The etch step (*Ge)2(*GeH)Ge(NH2) + HCl(g) → (*Ge)2GeCl(NH2) + *GeH2 (HCl breaking the Ge-Ge dimer bond) on Ge(100)-(2×1), with one H on each dimer atom (1.28 nm² cell) was studied in transition-state theory on rev-vdW-DF2//r2SCAN+rVV10 (remark: r2SCAN+rVV10 missed its lab check on barriers; a higher saddle may lie on the way; a proton is already shared or passed in the adsorbed state), where its log10 of the rate constant of crossing the barrier in s⁻¹ (from the adsorbed state, 25 °C) equals -12.5, its log10 of the rate constant of crossing the barrier in s⁻¹ (from the adsorbed state, 250 °C) equals -1.4 and its log10 of the rate constant of crossing the barrier in s⁻¹ (from the adsorbed state, 600 °C) equals 4.7.